First-principles data

LaY2S3 (space group P-3m1) by r2SCAN -> second-order elastic constant C11 152 GPa, second-order elastic constant C12 48.7 GPa, second-order elastic constant C13 77.3 GPa, second-order elastic constant C33 127 GPa, second-order elastic constant C44 75.7 GPa, second-order elastic constant C14 33.1 GPa
scheelite-type YCrO4 by r2SCAN+U -> second-order elastic constant C16 28.5 GPa
Mn3Rh13 (space group Amm2) by r2SCAN -> second-order elastic constant C11 348 GPa, second-order elastic constant C12 170 GPa, second-order elastic constant C13 169 GPa, second-order elastic constant C22 349 GPa, second-order elastic constant C23 176 GPa, second-order elastic constant C33 352 GPa
C16H12FeN6S4 (space group P2_1/c) by r2SCAN+rVV10 -> second-order elastic constant C46 -1.0 GPa
Bi2NiMnO6 (space group C2/c) by r2SCAN+U -> second-order elastic constant C46 -4.9 GPa
C18H26N4O12Zn (space group P-1) by r2SCAN+rVV10 -> second-order elastic constant C24 0.7 GPa, second-order elastic constant C25 -2.5 GPa, second-order elastic constant C26 -7.3 GPa, second-order elastic constant C34 0.0 GPa, second-order elastic constant C35 -7.4 GPa, second-order elastic constant C36 1.0 GPa
Ta4Nb5Pd2 (space group P-1) by r2SCAN -> second-order elastic constant C44 53.5 GPa, second-order elastic constant C55 56.6 GPa, second-order elastic constant C66 55.8 GPa, second-order elastic constant C14 -0.8 GPa, second-order elastic constant C15 -4.7 GPa, second-order elastic constant C16 0.6 GPa
Y3InO (space group Ama2) by r2SCAN+rVV10 -> second-order elastic constant C11 126 GPa, second-order elastic constant C12 36.4 GPa, second-order elastic constant C13 40.1 GPa, second-order elastic constant C22 99.3 GPa, second-order elastic constant C23 31.9 GPa, second-order elastic constant C33 93.1 GPa
ScNiC (space group P42/mmc) by r2SCAN -> second-order elastic constant C11 412 GPa, second-order elastic constant C12 87.9 GPa, second-order elastic constant C13 71.7 GPa, second-order elastic constant C33 228 GPa, second-order elastic constant C44 56.0 GPa, second-order elastic constant C66 45.0 GPa
MnNiP (space group Pnma) by r2SCAN -> second-order elastic constant C11 232 GPa, second-order elastic constant C12 70.7 GPa, second-order elastic constant C13 87.7 GPa, second-order elastic constant C22 211 GPa, second-order elastic constant C23 104 GPa, second-order elastic constant C33 292 GPa
AgCuIn10S16 (space group P-4m2) by r2SCAN -> second-order elastic constant C11 118 GPa, second-order elastic constant C12 39.5 GPa, second-order elastic constant C13 65.3 GPa, second-order elastic constant C33 92.1 GPa, second-order elastic constant C44 38.6 GPa, second-order elastic constant C66 13.6 GPa
CrRuIrGa (space group F-43m) by r2SCAN -> second-order elastic constant C11 408 GPa, second-order elastic constant C12 174 GPa, second-order elastic constant C44 169 GPa